Calculated properties

[r2SCAN+rVV10//rev-vdW-DF2] decomposition of adsorbed Mo(H2O)(NH2) to adsorbed Mo(NH2) and H2O over the Mo/N-terminated (001) surface of β-Mo2N (remark: the same calculation in rev-vdW-DF2 missed its lab check; the saddle is mainly another motion than the bond's breaking): activation barrier from the adsorbed reactant = 0.65 eV